Formula, System, Theory, Remark, "Adsorption energy of the intact molecule, negative when bound [eV]"
bare tungsten(110), "MoOF4 adsorbed on a full inhibitor layer of acetic acid (bound by AcOH → C2H3O2* + ½ H2; 7.4 per nm²), less one molecule per cell,, 1.48 nm² cell", r2SCAN+rVV10, "not checked against measurements; the inhibitors move aside, over an unknown barrier", -2.13
bare molybdenum(110), "H2O adsorbed on a full inhibitor layer of (dimethylamino)trimethylsilane (bound by SiMe3(NMe2) → SiC5H14N* + ½ H2; 2.0 per nm²), 1.54 nm² cell", optB88-vdW//r2SCAN+rVV10, r2SCAN+rVV10 missed its lab check on layers' densities and losses; includes a rearrangement of the surface, -0.30
"amorphous Si3N4, surface groups: 4.3 NH2/nm² + 4.3 NH/nm²", "Mo(CO)6 adsorbed on a full inhibitor layer of trichloro(propyl)silane (bound by Si(nPr)Cl3 + H* → SiC3H7Cl2* + HCl; 2.6 per nm²), 1.16 nm² cell", optB88-vdW//r2SCAN+rVV10, not checked against measurements; one patch of a glass that a learned potential made; the slab has a lower form, -0.81
bare ruthenium(0001), "methoxo(methyl)bis(methylcyclopentadienyl)hafnium adsorbed on a full inhibitor layer of 3-hexyne (bound by hexyne → C6H9* + ½ H2; 3.2 per nm²), 1.57 nm² cell", rev-vdW-DF2//r2SCAN+rVV10, not checked against measurements, -0.64
Cu2O(100) with 5.6 bridging OH per nm² (a model of copper's native oxide), "tetrakis(dimethylamido)hafnium adsorbed on a full inhibitor layer of 3-hexyne (bound by hexyne + H* → C6H11*; 2.8 per nm²), 1.43 nm² cell", optB88-vdW//r2SCAN+rVV10, not checked against measurements, -0.78
bare copper(111), "1,3-diisopropylimidazol-2-ylidene adsorbed, 1.48 nm² cell", RPBE//r2SCAN+rVV10, not checked against measurements, -0.31
amorphous SiO2 with 4.1 OH/nm², "HfCl4 adsorbed on a full inhibitor layer of dichlorodimethylsilane (bound by SiMe2Cl2 + H* → SiC2H6Cl* + HCl; 2.8 per nm²), less one molecule per cell,, 1.45 nm² cell", HSE06-D3(BJ)//r2SCAN+rVV10, not checked against measurements; one patch of a glass that a learned potential made; the slab has a lower form, -1.03
pristine TiN(100), "imidazole adsorbed, 1.16 nm² cell", r2SCAN+rVV10, not checked against measurements; its electronic state is in doubt, -1.14